DFT results

At the HSE06 level, ThSi2-type YSi2 [No. 141] shows an average DOS within approximately ±0.2 eV of the Fermi level of 0.271 states/eV per atom.
According to AM05, WPtCu [No. 129] has an average DOS within approximately ±0.2 eV of the Fermi level of 0.440 states/eV per atom.
At the mBEEF level, Cu3AsSe4 [No. 215] (at 0.5 GPa) shows an average DOS within approximately ±0.2 eV of the Fermi level of 0.332 states/eV per atom.
At the BLYP level, MgPdCuGa [No. 216] shows an average DOS within approximately ±0.2 eV of the Fermi level of 0.313 states/eV per atom and a mean Fermi velocity ⟨vF⟩ of 10.79 10⁵ m/s.
At the SOGGA level, Sn4Pb [No. 87] (remark: doubtful) shows an average DOS within approximately ±0.2 eV of the Fermi level of 0.469 states/eV per atom.
According to PBEsol, SrPdRhGe2 [No. 119] has an average DOS within approximately ±0.2 eV of the Fermi level of 0.671 states/eV per atom, a G_Hill of 22.74 GPa, an E_Hill of 62.79 GPa, an elastic constant C11 of 136.5 GPa, an elastic constant C12 of 43.93 GPa and an elastic constant C13 of 77.63 GPa.
According to vdW-DF3-opt2, BaAs3 [No. 12] has an average DOS within approximately ±0.2 eV of the Fermi level of 0.126 states/eV per atom.
According to HSE06, Ca2Pd3Ga [No. 166] has an average DOS within approximately ±0.2 eV of the Fermi level of 0.348 states/eV per atom, a G_Hill of 35.30 GPa, an E_Hill of 93.31 GPa, an elastic constant C11 of 145.8 GPa, an elastic constant C12 of 49.93 GPa and an elastic constant C13 of 56.51 GPa.
At the LDA (VWN) level, Ta2WIr [No. 225] (remark: doubtful) shows an average DOS within approximately ±0.2 eV of the Fermi level of 0.713 states/eV per atom and a mean Fermi velocity ⟨vF⟩ of 4.200 10⁵ m/s.
At the LAK level, TaAl [No. 198] (on the lattice of TaSi) shows an average DOS within approximately ±0.2 eV of the Fermi level of 0.673 states/eV per atom.
At the PBEsol level, NiSbSe [No. 31] (on the lattice of CuSbSe) shows an average DOS within approximately ±0.2 eV of the Fermi level of 0.622 states/eV per atom, a Drude plasma energy ħω_p averaged over directions of 4.070 eV and a ⟨ρλ⟩ (orientational average) of 13.82 10⁻¹⁶ Ω m².
At the HSE12s level, CaAu2Si [No. 166] (on the lattice of CaCu2Si) shows an average DOS within approximately ±0.2 eV of the Fermi level of 0.348 states/eV per atom and a mean Fermi velocity ⟨vF⟩ of 8.952 10⁵ m/s.
According to GAM, Ti2V2Au [No. 139] has an average DOS within approximately ±0.2 eV of the Fermi level of 1.145 states/eV per atom.
According to PBEsol, Zr2NbC3 [No. 139] has an average DOS within approximately ±0.2 eV of the Fermi level of 0.266 states/eV per atom, a Drude plasma energy ħω_p averaged over directions of 5.115 eV, a ħω_p,ab of 5.013 eV, a c-axis unscreened plasma energy of 5.313 eV, a ⟨ρλ⟩ (orientational average) of 12.92 10⁻¹⁶ Ω m² and a (ρλ)_ab of 13.38 10⁻¹⁶ Ω m².
According to HSE06, IrCuAl4 [C2/m] has an average DOS within approximately ±0.2 eV of the Fermi level of 0.203 states/eV per atom, a G_Hill of 65.51 GPa, an E_Hill of 169.8 GPa, a VRH Poisson's ratio of 0.296, a speed of sound (longitudinal, polycrystalline) of 5.653 km s⁻¹ and a polycrystalline transverse sound velocity of 3.042 km s⁻¹.
According to LAK, Ti2Pb [No. 63] has an average DOS within approximately ±0.2 eV of the Fermi level of 1.138 states/eV per atom.